At the r2SCAN level, AlW$_5$Nb$_6$ (space group Immm, No. 71) shows a formation energy of -0.07 eV/atom.
At the r2SCAN level, Na3Np2VSe6 (space group C2/m) shows a formation energy of -1.57 eV/atom.